{"formula": "melt-quenched amorphous Hf–Al–La–O (13.8 at.% Hf, 12.3 at.% Al, 11.2 at.% La and 62.8 at.% O)", "xc": "r2SCAN+rVV10", "remark": "a learned potential made the glass", "harmonic heat capacity (500 K) [J/(g K)]": 0.414, "harmonic heat capacity (600 K) [J/(g K)]": 0.428}